P on the Si site at the (101) twin boundary in MnP-type NiSi (segregant areal density 1.98 nm^-2) was studied in r²SCAN (remark: a lower structure may exist), where its minimum P-Ni internuclear distance equals 2.18 Å, its minimum P-Si internuclear distance equals 2.66 Å, its Q_Bader of solute P equals -0.36 e and its expansion normal to the boundary relative to the clean boundary equals -0.01 Å.